LDA on PBEsol geometries gives randomly placed Si vacancies in PdSi (Pnma) (6.2 per 100 lattice sites, or 12% of the Si sites) (remark: a cell changed shape, which a film might not allow) a N(EF) of 0.27 states/(eV atom).
r²SCAN on r²SCAN+rVV10 geometries gives the reaction Si-O + HCl → Si-Cl + H-O of one molecule with one Si-O bond in SiO2 (amorphous) (3 typical bonds, averaged) (remark: barely checked against measurements; a learned potential made the glass; probably about 0.2 eV too low, to judge by coupled cluster on molecules; at some sites the attacked bond doesn't fully break) an ETS (vs. free gas + empty glass) of 1.84 eV and an activation energy Ea from the lowest-energy pre-reaction state at the bond of 1.84 eV.
r²SCAN+rVV10 gives a rearranged form of amorphous Si3N4 with F and NH, after replacing 5.2 N per nm² by 3 F each (1.16 nm² cell) (remark: a rebuilt layer, which a real surface needn't reach; from a provisional projection; one patch of a glass that a learned potential made) a baseline mean ICOHP per surviving Si–N back bond, prior to modification, surface Si that goes on to bond 1 added F of -8.05 eV and a post-modification mean ICOHP of surviving back bonds to N at surface Si bonded to 1 added F of -8.29 eV.
r²SCAN+rVV10 gives a free-standing (001) film of 6 cation layers cut from polar orthorhombic (Pca21) HfO2 (polar axis c, with 1 × (O replaced by 2 Cl) on each face per 26 Å² cell, faces named by its polarization as cut) (remark: not checked against measurements) a bulk energy of the parent phase with respect to monoclinic P21/c bulk of 44.8 meV per cation.
PBEsol (partly with r²SCAN force constants) + T-matrix and Boltzmann transport predicts that a Si substitutional on Ga (SiGa) in monoclinic gallium sesquioxide (tetrahedral Ga position, defect charge +1, defect conc. 1E20/cm³, carrier–phonon scattering omitted) (remark: the same calculation in r2SCAN missed its lab check on dopants that give free carriers) has an average phonon-defect scattering rate at 1.5 THz due to the mass difference only of 0.16 ns⁻¹, an average phonon-defect scattering rate at 2 THz due to the mass difference only of 0.60 ns⁻¹, an average phonon-defect scattering rate at 3 THz due to the mass difference only of 3.3 ns⁻¹, an average phonon-defect scattering rate at 4 THz due to the mass difference only of 14 ns⁻¹ and an average phonon-defect scattering rate at 6 THz due to the mass difference only of 30 ns⁻¹.
ωB97M-V//ωB97X-D3(BJ) predicts that gaseous IrCl(CO) (name: carbonylchloroiridium) has a change in cation energy upon geometry optimization from the neutral structure of -0.79 eV and an energy of the optimised anion relative to the vertically formed anion of -0.13 eV.
r²SCAN with semicore states gives an O atom (bonded to 3 Ga at 1.88 to 1.89 Å) in amorphous oxide of In and Ga in the atomic ratio 1:5 (quenched structure 1, no defects) (remark: such values missed their lab check; a learned potential made the glass) a nuclear quadrupole coupling constant C_Q of ¹⁷O of 5.59 MHz.
scalar-relativistic PBE0 predicts that the isolated neutral Al–Cd diatomic system (lowest electronic state found, head-on collision, vs. center-of-mass energy) (remark: not checked against measurements) has a closest-approach distance at 1000 eV of 0.528 Å and a closest-approach distance at 3000 eV of 0.3573 Å.